PET-OMAD-S+D3(BJ) (machine-learned potential) run on Ga5AlSb6 in P3m1, under biaxial strain of +0.75% in the (11-20) plane finished: V/N = 28 Å³ per atom
LDA run on Sn3Si7 in R3m, under biaxial strain of +1.5% in the (0001) plane, other dimensions fixed finished: near-Fermi-level density of states (DOS, window half-width ≈ 0.2 eV) = 0.033 states/eV per atom, E(ε) − E(0) = 5.746 meV atom⁻¹, mean in-plane normal stress in the tension-positive convention = 2.602 GPa